Calculated properties

Formula & Space group & Case & Method & Remark & Result & lab value \\
\hline
Pb4SnTe5 & Immm, orthorhombic & neutral Va_Pb center (site 1 of 2), 30-atom cell & WC & - & calculated widest DOS gap near the Fermi level EF 0.621 eV; calculated ε(lowest unoccupied) − ε(highest occupied) 0.000 eV & Pb0.8Sn0.2Te (alloy, Fm-3m): band gap 0.21 eV (300 K, p-type, electrolyte contact, near-surface region, capacitance-voltage extrapolation) \\
Y4CNS2 & P2/m, monoclinic & - & OFR2 & - & density of electronic states g(E) within roughly 0.4 eV on either side of the Fermi level 0.236 states/eV per atom & - \\
Hf5ZrC3N3 & P3m1, trigonal & Mo_Hf center (site 3 of 5), 1 in 15 & SevenNet-0 (machine-learned potential) & - & substitution energy 2.1 eV & - \\
PtAu3 & I4/mmm, tetragonal & - & EAM (force field) & - & average volume per atom 17 Å³/atom & - \\
SrLu2O4 (strontium lutetium oxide) & I41/amd, tetragonal & Cl_O center, 1 in 16 & AM05 & doubtful: it includes the strain energy of another functional's geometry & substitution energy 3.8 eV & - \\
ordered LiInS0.5Te1.5 & C2, monoclinic & I_Te center (site 1 of 2), 1 in 12 & hybrid DFT (HSE06) & doubtful: it includes the strain energy of another functional's geometry & substitution energy 1.0 eV & - \\
BaWO4 & C2/c & Ge substituting for O, 1 in 16 & WC & - & calculated widest DOS gap near the Fermi level EF 1.465 eV; calculated ε(lowest unoccupied) − ε(highest occupied) 0.942 eV & - \\
Ti3Mo3Ge2Si & P31m, trigonal & neutral Ti_Ge center, 27-atom cell & hybrid DFT (HSE06) & - & density of electronic states g(E) within roughly 0.4 eV on either side of the Fermi level 0.550 states/eV per atom & - \\
Np2Ni2In & P4/mbm, tetragonal & - & vdW-DF2 & not the ground state & density of electronic states g(E) within roughly 0.2 eV on either side of the Fermi level 1.833 states/eV per atom; spin polarization near the Fermi level 61.54 %; highest spin moment of any atom 3.459 μB & - \\
SC16 GaAs & Pa-3 & W substituting for Ga, 1 in 16 & DFT (PBEsol) & doubtful & net μ_spin per cell 0.481 μB; highest spin moment of any atom 0.257 μB & - \\
Sn5Ge5Si2 & P3m1, trigonal & Al_Ge center (site 1 of 5), 1 in 15 & TM & doubtful: it includes the strain energy of another functional's geometry & substitution energy 0.5 eV & - \\
LaScNiS3 & P21/m, monoclinic & neutral S_i center, 24-atom cell & DFT (PBEsol) & - & calculated ε(lowest unoccupied) − ε(highest occupied) 0.000 eV & - \\
In6Ga2As5Sb3 & Cm & Sn substituting for Sb (site 2 of 3), 1 in 6 & DFT-LDA & doubtful: it includes the strain energy of another functional's geometry & substitution energy 0.7 eV & - \\
gray selenium & - & - & r²SCAN+rVV10 & - & lattice constant a 4.297 Å; c lattice constant 5.037 Å & a = 4.364, c = 4.959 Å (hexagonal, 299 K, X-ray diffraction) \\
BaSrAg2Zn2 & P-3m1 & (11-20) surface, 4.6 Å film & hybrid DFT (HSE06) & doubtful & density of electronic states g(E) within roughly 0.2 eV on either side of the Fermi level 0.496 states/eV per atom & - \\
HfS2 (hafnium disulfide) & R-3m, rhombohedral & 2D form, 3 layers & rVV10 & - & calculated smallest valence-to-conduction band gap at the same k-point 1.909 eV & - \\
Ag3BiTe4 & Pmn21, orthorhombic & - & hybrid DFT (HSE06) & - & calculated band gap 0.0 eV & - \\
Rb2KRhF6 & Fm-3m & (110) surface, 9.4 Å film & DFT (r2SCAN) & - & valence band maximum below the vacuum level 4.9 eV & - \\
gillardite (H6Cu3NiO6Cl2) & - & neutral Va_Cu center, 36-atom cell, from the pure elements & DFT (r2SCAN) & - & formation enthalpy 2.8 eV & - \\
Na3LaAs2 & C2/m, monoclinic & - & DFT (PBEsol) & - & B0 41 GPa & - \\
TaVN & P3m1, trigonal & Bi_Ta center, 1 in 9 & r²SCAN+SOC & - & substitution energy 4.6 eV & - \\
CoCrP2 & Pmc21 & neutral Co vacancy, 32-atom cell & DFT (PBEsol) & - & average outward displacement of the defect's nearest neighbors -0.023 Å; largest displacement of a host atom 0.083 Å & - \\
MgPdNiO4 & Imma, orthorhombic & Pt_Pd center, 1 in 4 & r²SCAN+rVV10 & - & substitution energy -0.3 eV & - \\
CoZnSnO4 & Imma & - & PBE0 & - & calculated widest DOS gap near the Fermi level EF 2.913 eV; calculated ε(lowest unoccupied) − ε(highest occupied) 2.913 eV; highest spin moment of any atom 2.686 μB & - \\
Li4ZnN2(11-20) surface & R-3m, rhombohedral & 7.2 Å film & DFT (r2SCAN) & - & electron affinity χ 2.3 eV & - \\
BaSrCoVO6 & F-43m, cubic & - & PET-OMat-S (machine-learned potential) & - & B0 98 GPa & - \\
LaNiCuGa & R3m & (11-20) surface, 10.5 Å film & HSE12s & doubtful: it includes the strain energy of another functional's geometry & surface energy per unit area 1.2 J m⁻² & - \\
ZrAuIn & F-43m & (110) surface, 20.4 Å film & DFT (PBEsol) & - & vacuum work function 4.1 eV & - \\
ScFe2CP & Cmcm, orthorhombic & Mn_Sc center, 1 in 6 & MACE-MPA-0 (machine-learned potential) & - & substitution energy 3.0 eV & - \\
YAlO3 & Pmc21 & (010) surface, 11.3 Å film & vdW-DF & - & electron affinity χ 2.3 eV & - \\
Ti2IrPdCu2Al2 & P-4m2 & Li substituting for Pd, 1 in 4 & DFT (r2SCAN) & - & substitution energy 1.9 eV & - \\
HfTe2Se & Pm, monoclinic & - & HSEsol & - & calculated band gap 0.0 eV & - \\